Crystal	Space group	Method	Result
monoclinic C14H6Cl2F4N6	P2_1/c, No. 14	r2SCAN+rVV10	electron mass (at 6° from the normal to the ab plane) 12 m_e; electron mass (along b) 14 m_e; electron mass (at 6° from a) 39 m_e
monoclinic Cr1 H18 I7 N6	C2/m, No. 12	r2SCAN+U+rVV10	electron mass (normal to the bc plane) 2.0 m_e; electron mass (along c) 4.7 m_e; electron mass (along b) 21 m_e
ZnMn3O(PO4)3	P21/m	r2SCAN+U	electron mass (along b) 0.45 m_e; electron mass (at 12° from c) 44 m_e
monoclinic Ge1 Pu1 Rb1 Se3	P2_1/m, No. 11	r2SCAN+rVV10	electron mass (along b) 0.19 m_e; electron mass (along a) 2.1 m_e; electron mass (normal to the ab plane) 21 m_e
monoclinic Ce1 Cl1 S1	P2_1/c, No. 14	r2SCAN+rVV10	electron mass (at 8° from c) 8.5 m_e; electron mass (at 8° from the normal to the bc plane) 28 m_e
orthorhombic Se2 Sr1 Te1	Cmc2_1, No. 36	r2SCAN+rVV10	electron mass (along a) 0.25 m_e; electron mass (along c) 0.46 m_e; electron mass (along b) 3.4 m_e
rhombohedral As2 In2 O7 Sr1	R32, No. 155	r2SCAN meta-GGA	electron mass (in the ab plane) 1.3 m_e; electron mass (along c) 0.99 m_e
tetragonal Cl1 F1 Li2	P4/nmm, No. 129	r2SCAN meta-GGA	electron mass (in the ab plane) 0.59 m_e; electron mass (along c) 0.68 m_e
monoclinic O7 Sc1 Si2 Y1	C2, No. 5	r2SCAN meta-GGA	electron mass (at 13° from [101]) 1.9 m_e; electron mass (along b) 2.1 m_e; electron mass (at 8° from [10−1]) 2.7 m_e
orthorhombic calcium metavanadate	C222, No. 21	r2SCAN meta-GGA	electron mass (along b) 2.7 m_e; electron mass (along a) 5.7 m_e; electron mass (along c) 6.1 m_e
monoclinic magnesium manganese telluride Mg2MnTe3	Cc, No. 9	r2SCAN+rVV10	electron mass (at 18° from c) 1.1 m_e; electron mass (along b) 1.5 m_e; electron mass (at 18° from the normal to the bc plane) 1.7 m_e
orthorhombic calcium yttrium silver sulfide CaYAgS3	Cmcm, No. 63	r2SCAN meta-GGA	electron mass (along a) 0.48 m_e; electron mass (along c) 1.4 m_e; electron mass (along b) 1.6 m_e
orthorhombic gallium monoxide	Immm, No. 71	r2SCAN meta-GGA	electron mass (along c) 0.24 m_e; electron mass (along b) 0.34 m_e; electron mass (along a) 0.36 m_e
CaIn2As2	R-3m	r2SCAN+rVV10	electron mass (in the ab plane) 0.092 m_e; electron mass (along c) 0.039 m_e
orthorhombic lithium silver copper chloride LiAgCuCl4	Imma, No. 74	r2SCAN meta-GGA	electron mass (along a) 1.0 m_e; electron mass (along b) 1.7 m_e; electron mass (along c) 1.8 m_e
orthorhombic rubidium mercury selenide Rb2HgSe2	Ibam, No. 72	r2SCAN+rVV10	electron mass (along c) 0.25 m_e; electron mass (along a) 0.30 m_e; electron mass (along b) 0.32 m_e
triclinic C7H9CoNO7	P-1, No. 2	r2SCAN+U+rVV10	electron mass (at 26° from the normal to the bc plane) 6.0 m_e; electron mass (at 14° from b) 12 m_e
triclinic Fe2 O24 P6 Ti3 V1	P1, No. 1	r2SCAN+U	electron mass (at 5° from [111]) 29 m_e; electron mass (at 16° from [01−1]) 47 m_e
monoclinic C10H16N10S2Zn	C2/c, No. 15	r2SCAN+rVV10	electron mass (at 7° from c) 6.0 m_e; electron mass (at 7° from the normal to the bc plane) 16 m_e; electron mass (along b) 28 m_e
hexagonal As4 I1 O6 Rb1	P6/mmm, No. 191	r2SCAN+rVV10	electron mass (in the ab plane) 0.43 m_e; electron mass (along c) 1.0 m_e
monoclinic silver hafnium telluride Ag2HfTe3	C2/m, No. 12	r2SCAN+rVV10	electron mass (along b) 0.45 m_e; electron mass (at 14° from [101]) 1.6 m_e; electron mass (at 31° from c) 6.3 m_e
tetragonal Cu1 In3 Sb2 Te2	P-4m2, No. 115	r2SCAN+rVV10	electron mass (in the ab plane) 0.030 m_e; electron mass (along c) 0.029 m_e
VSBr	P21/m	r2SCAN+rVV10	electron mass (at 2° from a) 2.8 m_e; electron mass (along b) 2.8 m_e; electron mass (at 2° from the normal to the ab plane) 41 m_e
trigonal F2 Hf1 O6 P2	P-3m1, No. 164	r2SCAN+rVV10	electron mass (in the ab plane) 0.70 m_e; electron mass (along c) 9.0 m_e
orthorhombic magnesium iron vanadium oxide Mg6FeVO8	Cmmm, No. 65	r2SCAN+U	electron mass (along a) 3.2 m_e; electron mass (along c) 15 m_e; electron mass (along b) 19 m_e
tetragonal As1 Be1 K1 O4	I-4, No. 82	r2SCAN meta-GGA	electron mass (in the ab plane) 0.58 m_e; electron mass (along c) 0.54 m_e
monoclinic calcium yttrium gold telluride CaYAuTe3	P2_1/m, No. 11	r2SCAN+rVV10	electron mass (at 6° from a) 0.20 m_e; electron mass (along b) 0.30 m_e; electron mass (at 6° from the normal to the ab plane) 2.9 m_e
Y2Sc4Te9	P-3c1	r2SCAN+rVV10	electron mass (in the ab plane) 1.4 m_e; electron mass (along c) 2.5 m_e
monoclinic sodium lead hafnium chloride Na2PbHfCl8	P2/m, No. 10	r2SCAN+rVV10	electron mass (along b) 0.65 m_e
orthorhombic B1 Mn3 O5	Pbam, No. 55	r2SCAN+U	electron mass (along c) 0.69 m_e; electron mass (along a) 5.9 m_e; electron mass (along b) 14 m_e
orthorhombic cesium barium manganese oxide CsBaMnO4	Pnma, No. 62	r2SCAN+U	electron mass (along b) 1.6 m_e; electron mass (along c) 5.2 m_e; electron mass (along a) 23 m_e
monoclinic Cr1 Ge1 Se3 Tl1	P2_1/m, No. 11	r2SCAN+rVV10	electron mass (at 2° from c) 0.35 m_e; electron mass (along b) 0.59 m_e; electron mass (at 2° from the normal to the bc plane) 1.4 m_e